Ca$_2$IrGa$_2$ (space group C2/m) by r2SCAN → 5d-projected electron count per Ir site in the occupied bands 8.3, occupied Ir 5d band centre relative to E$_F$ -2.48 eV, 4s-projected electron count per Ga site in the occupied bands 1.4, occupied Ga 4s band centre relative to E$_F$ -6.38 eV, 4p-projected electron count per Ga site in the occupied bands 2.6, occupied Ga 4p band centre relative to E$_F$ -2.31 eV
Ag$_3$Mo$_3$O$_9$(AsO$_4$) (space group P$\bar{1}$) by r2SCAN → 4p-projected electron count per As site in the occupied bands 1.2, VBM-referenced center of mass of the occupied As 4p partial DOS -5.76 eV, 2p-projected electron count per O site in the occupied bands 4.8, VBM-referenced center of mass of the occupied O 2p partial DOS -3.65 eV
Cs$_2$TeAt$_6$ (space group Fm$\bar{3}$m) by r²SCAN+rVV10 → 5p-projected electron count per Cs site in the occupied bands 6.0, VBM-referenced center of mass of the occupied Cs 5p partial DOS -7.91 eV, 5s-projected electron count per Te site in the occupied bands 2.0, VBM-referenced center of mass of the occupied Te 5s partial DOS -11.37 eV, 5p-projected electron count per Te site in the occupied bands 3.4, VBM-referenced center of mass of the occupied Te 5p partial DOS -4.19 eV
GdRh$_3$B (space group Pm$\bar{3}$m) by r2SCAN → 2p-projected electron count per B site in the occupied bands 2.4, occupied B 2p band centre relative to E$_F$ -4.28 eV